Calculated properties

At the DFT-LDA level, a two-dimensional structure of GeSb<sub>2</sub>S<sub>4</sub> (remark: doubtful) shows an electron affinity of 6.2 eV.